Relaxed structures from a DFT study of Cl on S's site next to P on S's site in MoS2 (P63/mmc); 2H polytype, at the measured lattice

They can include metastable forms, forms that only their symmetry keeps from distorting, and reference structures, such as a clean host or a free molecule. Many lattices were held, and may come from another functional. Learned potentials proposed many of the starting structures, and made any amorphous part.

A supercell with the defect (1 Cl, 40 Mo, 1 P and 78 S atoms), relaxed in r2SCAN:
120
Lattice="12.676 0 0 1.5845 -2.7444 -12.324 1.5845 13.7222 0" pbc="T T T"
Cl 3.167 -1.825 -10.893
S 6.355 -1.834 -10.802
S 9.505 -1.829 -10.796
S 12.654 -1.834 -10.802
S 4.753 0.942 -10.803
S 7.925 0.924 -10.798
S 11.086 0.924 -10.798
S 14.256 0.943 -10.803
S 3.165 3.665 -10.79
S 6.339 3.672 -10.793
S 9.506 3.669 -10.79
S 12.671 3.673 -10.791
S 4.751 6.403 -10.795
S 7.927 6.406 -10.79
S 11.089 6.412 -10.785
S 14.252 6.405 -10.79
S 3.148 9.14 -10.801
S 6.355 9.14 -10.801
S 9.506 9.153 -10.787
S 12.673 9.153 -10.787
Mo 1.572 -0.903 -9.265
Mo 4.762 -0.903 -9.265
Mo 4.751 10.056 -9.265
Mo 7.924 -0.908 -9.247
Mo 11.086 -0.908 -9.247
Mo 3.166 1.831 -9.239
Mo 6.338 1.839 -9.247
Mo 9.505 1.837 -9.24
Mo 12.671 1.839 -9.246
Mo 4.751 4.578 -9.237
Mo 7.921 4.581 -9.234
Mo 11.089 4.582 -9.232
Mo 14.257 4.579 -9.233
Mo 3.165 7.32 -9.244
Mo 6.337 7.321 -9.244
Mo 9.504 7.326 -9.231
Mo 12.674 7.325 -9.231
Mo 7.917 10.071 -9.237
Mo 11.09 10.07 -9.233
Mo 14.262 10.071 -9.237
S 1.579 0.897 -7.693
S 4.755 0.897 -7.693
S 7.918 0.92 -7.689
S 11.091 0.92 -7.688
S 3.168 3.659 -7.682
S 6.334 3.661 -7.682
S 9.504 3.664 -7.68
S 12.674 3.661 -7.68
S 4.751 6.412 -7.686
S 7.916 6.413 -7.679
S 11.089 6.411 -7.675
S 14.262 6.412 -7.679
S 3.189 9.164 -7.691
S 6.314 9.164 -7.691
S 9.5 9.159 -7.679
S 12.678 9.159 -7.679
P 4.751 11.899 -7.676
S 7.902 11.915 -7.692
S 11.089 11.903 -7.683
S 14.277 11.914 -7.692
S 1.587 -0.92 -4.641
S 4.756 -0.919 -4.64
S 7.924 -0.918 -4.636
S 11.092 -0.919 -4.638
S 3.172 1.827 -4.639
S 6.34 1.826 -4.637
S 9.508 1.827 -4.637
S 12.676 1.827 -4.638
S 1.586 4.572 -4.637
S 4.756 4.572 -4.637
S 7.924 4.571 -4.636
S 11.093 4.572 -4.636
S 3.171 7.315 -4.636
S 6.34 7.315 -4.636
S 9.509 7.316 -4.635
S 12.678 7.316 -4.635
S 4.756 10.06 -4.639
S 7.925 10.059 -4.636
S 11.093 10.059 -4.635
S 14.262 10.059 -4.637
Mo 1.586 0.911 -3.085
Mo 4.756 0.91 -3.083
Mo 7.924 0.912 -3.081
Mo 11.092 0.911 -3.083
Mo 3.171 3.657 -3.082
Mo 6.34 3.656 -3.081
Mo 9.509 3.656 -3.081
Mo 12.678 3.657 -3.082
Mo 1.586 6.401 -3.081
Mo 4.755 6.401 -3.081
Mo 7.924 6.401 -3.08
Mo 11.093 6.401 -3.08
Mo 3.171 9.146 -3.081
Mo 6.339 9.145 -3.081
Mo 9.509 9.145 -3.08
Mo 12.678 9.145 -3.08
Mo 4.756 11.889 -3.085
Mo 7.924 11.89 -3.081
Mo 11.093 11.89 -3.081
Mo 14.262 11.89 -3.083
S 3.171 1.826 -1.531
S 6.339 1.826 -1.527
S 9.509 1.826 -1.527
S 12.677 1.827 -1.53
S 1.586 4.571 -1.527
S 4.755 4.571 -1.526
S 7.924 4.571 -1.526
S 11.093 4.571 -1.526
S 3.171 7.316 -1.526
S 6.34 7.316 -1.526
S 9.508 7.316 -1.525
S 12.678 7.316 -1.525
S 1.587 10.061 -1.527
S 4.755 10.061 -1.527
S 7.924 10.061 -1.526
S 11.093 10.061 -1.525
S 3.171 12.803 -1.531
S 6.339 12.804 -1.528
S 9.508 12.804 -1.526
S 12.678 12.804 -1.527
